| compound | system | functional | remark | result |
|---|---|---|---|---|
| bilayer of H-MoSTe (S-Mo-Te from the bottom) on MoSe2 midway between AbA BcB and AbA CaC stacking | stacking notation starts at the bottom, capitals mark anions, common in-plane lattice imposed on the layers | r2SCAN+rVV10 | not checked against measurements | relative energy with respect to AbA BcB stacking 20.15 meV per unit cell; vertical distance between the nearest atomic planes of adjacent layers 3.226 Å; dipole potential step (upper vacuum relative to lower vacuum) 1440.2 mV |
| gaseous VMe | name: methylvanadium | binary-encounter-Bethe (BEB) theory on Hartree-Fock orbitals with an ωB97M-V threshold | not checked against measurements; Hartree-Fock's electronic state may differ from DFT's | total ionisation cross section σ<sub>ion</sub> for 8 eV electrons 0.342 Å²; total ionisation cross section σ<sub>ion</sub> for 10 eV electrons 0.883 Å²; total ionisation cross section σ<sub>ion</sub> for 12 eV electrons 1.56 Å²; total ionisation cross section σ<sub>ion</sub> for 15 eV electrons 2.66 Å²; total ionisation cross section σ<sub>ion</sub> for 20 eV electrons 4.36 Å²; total ionisation cross section σ<sub>ion</sub> for 30 eV electrons 6.28 Å² |
| bare 4H-SiC(11-20) | etch step CH3F(g) → CH3 (on 1 Si) + F (on 1 Si) (CH3F breaking its C-F bond), 1.07 nm² supercell | HSE06-D3(BJ)//r2SCAN+rVV10 | not checked against measurements; its electronic state is in doubt | E(product) − E(separated reactants) -3.05 eV |
| a-Ga-Zn-O (cation ratio Ga:Zn = 1:2) | O vacancy (charge +1; the missing O was bonded to 1 Ga and 2 Zn; nearest metals Ga at 1.8 Å, Zn at 2.1 Å, Zn at 2.3 Å, Zn at 3.2 Å and Ga at 3.4 Å) | LAK on r2SCAN geometries | not checked against measurements; a learned potential made the glass; it may ionize in a larger cell; this form is never the stable one in HSE06 | RMS field spread σ<sub>B</sub> of the whole In, Ga and H EPR hyperfine pattern about its center of gravity 62.5 mT; RMS field spread σ<sub>B</sub> of the whole In, Ga and H EPR hyperfine pattern about its center of gravity (largest single-nucleus contribution excluded) 4.3 mT; spin participation number divided by the number of atoms in the cell (N ≈ 160) 0.065 |
| dissociative attachment process e + C<sub>2</sub>F<sub>5</sub>CN → F + CF<sub>2</sub>CF<sub>2</sub>CN⁻ in the gas phase | parent molecule: pentafluoropropionitrile | PBE0-D3(BJ)//ωB97X-D3(BJ) | not checked against measurements | minimum energy thermochemically required for the reaction at 0 K 3.04 eV |
| cyclo[C(CH(CH<sub>3</sub>)<sub>2</sub>)CH<sub>2</sub>CH<sub>2</sub>CH(CH<sub>3</sub>)CH<sub>2</sub>CH<sub>2</sub>]* → cyclo[C(CH(CH<sub>3</sub>)<sub>2</sub>)CH<sub>2</sub>CH<sub>2</sub>CH(CH<sub>3</sub>)CH<sub>2</sub>CH]* + H* on Ru(10-11) | - | RPBE//rev-vdW-DF2 | - | reaction barrier measured from the adsorbed reactant 0.18 eV |
| reaction Al(Me-amd)(CH3)* → Al(CH3)* + Me-amd* on Rh(111) | Me-amd: N,N'-dimethylacetamidinate | r2SCAN+rVV10//rev-vdW-DF2 | this method puts whole depositions too far uphill; the slab's lower magnetic state isn't used | ΔE of reaction with adsorbates at infinite separation 0.38 eV |
| In-substituted polar orthorhombic HfO<sub>2</sub> with In on 6.25% of cation sites and 1.56% of the O sites vacant to compensate it | (111)-oriented film, ε = +2% (biaxial), one Hf<sub>30</sub>In<sub>2</sub>O<sub>63</sub> special quasirandom structure, monodomain, x1 along the long cell axis, x3 along P referenced to fluorite | PBEsol | not checked against measurements | piezoelectric tensor element e33 -1.27 C/m²; piezoelectric tensor element e31 -2.28 C/m²; piezoelectric tensor element e32 -1.48 C/m²; piezoelectric tensor element e15 -0.34 C/m²; piezoelectric tensor element e24 0.59 C/m² |
| Pt3 cluster on H-terminated Si(111) (one H per top Si atom) | lowest-energy configuration found, surface reaction allowed | r2SCAN+rVV10 | this method missed its lab check; it reacts with the surface, and a lower structure may well be missing | island binding energy per atom with respect to well-separated adatoms (> 0 if bound) 0.51 eV; energy per atom relative to the bulk metal 0.96 eV; average binding energy per atom of the supported cluster, free-atom reference (positive = bound) 5.15 eV |
| a free-standing (001) film of 6 cation layers cut from tetragonal (P42/nmc) HfO2 | indexed on a 3.6 × 3.6 × 5.2 Å cell, with 2 HCl taken up on each face per 25 Å² cell | LDA on r2SCAN+rVV10 geometries | not checked against measurements; sensitive to the arrangement of H | absolute value of the vacuum-level discontinuity across the film 0.00 eV |
| diffusion of the Si self-interstitial along the coincidence interface of Pnma NiSi(010) with two sheets of graphene | lattice-matched at 4:21 surface cells with a 12.6° twist, mismatch strain of 2.4% and 1% taken up by graphene | rev-vdW-DF2 | the same calculation in r2SCAN missed its lab check; an idealized interface; the defect's lowest form includes an antisite, and might come apart | minimum migration barrier over directions, relative to the bulk value -0.62 eV; migration barrier in the easiest direction minus the bulk's, plus the segregation energy -3.35 eV |
| sinoite (disilicon dinitride oxide) | lanthanum at the silicon position, optimal growth conditions for doping, La at -4.06 eV and Si at -1.6 eV on a chemical-potential scale where the pure elements are 0 | r2SCAN with HSE06 band edges | not converged with the cell's size; not checked against measurements | E<sub>f</sub>(q = 0, E<sub>F</sub> = E<sub>VBM</sub>) 6.31 eV; E<sub>f</sub>(q = -1, E<sub>F</sub> = E<sub>VBM</sub>) 8.37 eV; E<sub>f</sub>(q = -2, E<sub>F</sub> = E<sub>VBM</sub>) 14.58 eV; energy of defect formation with the Fermi level at the gap centre 5.06 eV |
| amorphous In-Ga-Zn-O (In:Ga:Zn = 2:3:1) | In atom (bonded to 5 O; 3.57 Å from the defect) at interstitial H (charge +1; as a hydroxyl; nearest metals Ga at 2.6 Å, In at 2.6 Å, Ga at 2.7 Å, In at 2.8 Å and In at 3.0 Å) | r2SCAN | such values missed their lab check, which had only other elements; a learned potential made the glass | C_Q(¹¹⁵In) -200 MHz; EFG asymmetry parameter η 0.41 |
| bare Ir(111) | F atom (bonded to C; one of 2 alike) of intact adsorbed CF2, coverage 0.98 per nm² | PBEsol ΔSCF on r2SCAN+rVV10 geometries | its lab check passed, but had no case like this | BE(F 1s) relative to the Fermi edge with single-line experimental calibration 685.40 eV |
| bare W(110) versus amorphous Si3N4 with 4.3 NH2 and 4.3 NH per nm² | initial uptake of MoF6 with no inhibitor, precursor at 10 Pa | transition-state theory on optB88-vdW//r2SCAN+rVV10 (no better than guessing on published processes) | r2SCAN+rVV10 missed its lab check on sticking probabilities; first steps on ideal surfaces, not a film's selectivity; one patch of a glass that a learned potential made; the slab has a lower form; this approach missed its lab check on selectivity; uptake on W(110) may be too high | log10 of the relative uptake rate on W(110) versus Si<sub>3</sub>N<sub>4</sub> at 250 °C 0.5; log10 of the relative uptake rate on W(110) versus Si<sub>3</sub>N<sub>4</sub> at 400 °C 1.8 |
| the reaction CH3O* → CH3* + O* on Si-terminated CoSi2(111) | - | rev-vdW-DF2 | - | C–O distance in the transition state, breaking bond 2.09 Å; magnitude of the imaginary frequency at the transition state in the rigid-slab approximation 464 cm⁻¹; net QTAIM charge on the adsorbate in the transition state -1.07 e; ΔZPE‡ (forward) -0.10 eV |
| CH<sub>2</sub>N* dissociation to HCN* and H* on the Mo/N termination of β-Mo<sub>2</sub>N(001) | - | RPBE//rev-vdW-DF2 | not checked against measurements | ΔE of reaction with adsorbates at infinite separation 0.17 eV |
| CH<sub>3</sub>OH(a) → CH<sub>3</sub>O(a) + H(a) on the Mo(110) surface with a preadsorbed bromine density of 6.2 atoms/nm² | supercell area of 1.12 nm² | RPBE//rev-vdW-DF2 | not checked against measurements | ΔE of reaction with adsorbates at infinite separation -1.11 eV |
| wurtzite AlN with B on 25% of the cation sites, with the dopants confined to every second basal plane | stress-free, Al36B12N48 cell, single domain | PBEsol | not checked against measurements | stiffness tensor element c<sub>11</sub> 372 GPa; stiffness tensor element c<sub>12</sub> 130 GPa; stiffness tensor element c<sub>13</sub> 120 GPa; stiffness tensor element c<sub>33</sub> 403 GPa; stiffness tensor element c<sub>44</sub> 120 GPa |
| gas-phase dissociation BMe3(PH3) → BMe3 + PH3 | - | B2GP-PLYP-D3(BJ)//ωB97X-D3(BJ) | not checked against measurements | D_0 0.06 eV |
| amorphous InGaZnO4 of low density (4.75 g/cm³) | O atom (bonded to 3 In and 1 Ga; 2.75 Å from the defect) at an O vacancy holding one H (charge +1; as H on metal; the missing O was bonded to 3 In; nearest metals In at 2.0 Å, In at 2.2 Å, In at 2.3 Å, Ga at 3.2 Å and Zn at 3.6 Å) | HSE06 on r2SCAN geometries | such values missed their lab check; a learned potential made the glass | ¹⁷O C_Q -0.65 MHz |
| Cu<sub>2</sub>O(100) surface bearing 5.6 bridging OH groups per nm², representing the native oxide of copper | reaction O-H* + MoO2Br2 → O-MoOBr2(OH)*, surface cell area 1.43 nm² | HSE06-D3(BJ)//r2SCAN+rVV10 | not checked against measurements; its electronic state is in doubt | energy of the adsorbed products relative to the separated reactants, with surface annealing -1.81 eV |
| gaseous SiMe2(NH2)2 | name: diaminodimethylsilane | binary-encounter-Bethe (BEB) theory on Hartree-Fock orbitals with an ωB97M-V threshold | not checked against measurements | Maxwellian EII rate coefficient at kT_e = 2 eV 3.2e-16 m³/s; Maxwellian EII rate coefficient at kT_e = 3 eV 2.6e-15 m³/s; Maxwellian EII rate coefficient at kT_e = 5 eV 1.7e-14 m³/s; Maxwellian EII rate coefficient at kT_e = 10 eV 9.3e-14 m³/s |
| low quartz (silica) | carbon-carbon pair (C<sub>O</sub>–C<sub>O</sub>), charge +1, spin 1/2, about C1 symmetry, nucleus: O with 2 Si at 1.57 to 1.64 Å, 2.87 Å from the atom with the most spin | r2SCAN on HSE06 geometries | this charge is never the stable one | oxygen-17 quadrupole coupling constant (QCC) -4.64 MHz; spin-up minus spin-down electron count in the atom's Voronoi cell 0.040 electrons |